Calculations on the reaction O-AsCl2* + H2O → O-AsCl(OH)* + HCl (co-reactant's ligand exchange; following O-H* + AsCl3 → O-AsCl2* + HCl; the grafted As is bonded to one O of the surface) on OH-terminated α-cristobalite SiO2(101) with 4.9 OH nm⁻² as single silanols (A_cell = 1.63 nm²) with r2SCAN+rVV10 (remark: charges from the smooth valence density) yield a Bader charge on the reacting As atom in the transition state of 1.71 e, a Bader charge on the reacting Cl atom in the transition state of -0.71 e, a Bader charge on the reacting O atom in the transition state of -1.26 e and a Bader charge on the reacting H atom in the transition state of 0.66 e.